Simulation summary

the aqueous equilibrium [RuO(OH)4] + C3H4O4 ⇌ [RuO2(C3H3O4)(OH)(H2O)] + H2O, ligand, in any protonation state: malonate by ωB97M-V/C-PCM//B3LYP-D4 with no outer waters (remark: not checked against measurements, and ωB97M-V/SMD's mean absolute error on binding constants is 9.3 log units) => log10 equilibrium constant (25 °C) -3.1
cubic dysprosium oxide, beryllium-for-dysprosium substitution (Be_Dy), 8a site, 6-fold coordinated by O, average neighbour distance 2.28 Å, with elemental reservoirs by rev-vdW-DF2 with HSE06 band edges (remark: the guest's 4f shell is frozen; not checked against measurements) => defect formation energy at mid-gap 5.05 eV, stable charge state q at midgap E_F -1 e
vitreous Ta2O5, one triplet O2 molecule, at the minimum-energy site of one simulation cell, centre 2.51 Å from the closest atom of the guest-free glass, closest contact O···O = 2.62 Å by r2SCAN+rVV10 (remark: not checked against measurements; a learned potential made the glass; the search can miss sites where the gas takes an electron or reacts) => solution energy (relative to the free gas, negative if bound) -0.07 eV, ZPE correction to the solution energy 0.05 eV
ZrSiO4 [I41/amd], La on Zr's site next to La on Zr's site, charge -1, spin 1/2, about Cs symmetry, nucleus: O with 1 Si at 1.61 Å, 1 Zr at 2.09 Å and 1 La at 2.49 Å, 4.53 Å from the atom with the most spin by HSE06 => principal component of A(¹⁷O) with the smallest absolute value 4.21 MHz, principal component of A(¹⁷O) with the second-largest magnitude 4.53 MHz, largest-magnitude principal value of the ¹⁷O hyperfine tensor -22.8 MHz, core-polarization contribution to the ¹⁷O isotropic hyperfine coupling constant 7.66 MHz